{"compound": "HCOOH adsorbed on Ir(111) precovered with 2.5 Me-amd per nm²", "system": "1.61 nm² cell, Me-amd: N,N'-dimethylacetamidinate", "method": "r2SCAN+rVV10//rev-vdW-DF2", "remark": "the same calculation in rev-vdW-DF2 missed its lab check on clean surfaces", "adsorption energy E_ads (negative = bound) [eV]": -0.93}